crystal	case	method	remark	result
tetragonal BaTiO₃(001) thin film (space group P4mm) with rhodium (001) top and bottom electrodes shorted together	17 cation planes thick, ending in TiO2, fcc Rh strained to fit the film, abrupt single-domain model, at the interface that the polarization points away from	r2SCAN+rVV10	not checked against measurements	areal density of contacts from the film's O to the electrode's Rh 12.7 per nm²; shortest length of contacts from the film's O to the electrode's Rh 2.04 Å; mean length of contacts from the film's O to the electrode's Rh 2.04 Å; areal density of contacts from the film's Ti to the electrode's Rh 25.4 per nm²; shortest length of contacts from the film's Ti to the electrode's Rh 2.88 Å; mean length of contacts from the film's Ti to the electrode's Rh 2.88 Å
tetragonal PbTiO₃(001) thin film (space group P4mm) with rhodium (001) top and bottom electrodes shorted together	17 cation planes thick, ending in PbO, fcc Rh strained to fit the film, abrupt single-domain model, at the interface that the polarization points away from	r2SCAN+rVV10	not checked against measurements	areal density of contacts from the film's O to the electrode's Rh 6.6 per nm²; shortest length of contacts from the film's O to the electrode's Rh 1.95 Å; mean length of contacts from the film's O to the electrode's Rh 1.95 Å; areal density of contacts from the film's Pb to the electrode's Rh 6.6 per nm²; shortest length of contacts from the film's Pb to the electrode's Rh 2.69 Å; mean length of contacts from the film's Pb to the electrode's Rh 2.69 Å